With r2SCAN+rVV10, we obtain for MgYScHfO6 (R3) an excess enthalpy over a mechanical mixture of R3 MgY₂HfO₆ and R3 MgSc₂HfO₆ of 16.46 meV per atom.